{"formula": "Cs4(O2)3", "sg": "P1", "xc": "DFT-HSE06", "calculated single-spin-channel band gap [eV]": 4.65}
{"formula": "Ni2PaO6 (nickel protactinium oxide)", "sg": "C2/m, monoclinic", "xc": "DFT-HSE06", "calculated single-spin-channel band gap [eV]": 3.18}
{"formula": "vanadium sesquisulfide (V2S3)", "sg": "C2/c, monoclinic", "xc": "DFT-HSE06", "calculated single-spin-channel band gap [eV]": 1.52}
{"formula": "ZnMn4S8 (zinc manganese sulfide)", "sg": "F-43m, cubic", "xc": "DFT-HSE06", "calculated single-spin-channel band gap [eV]": 2.19}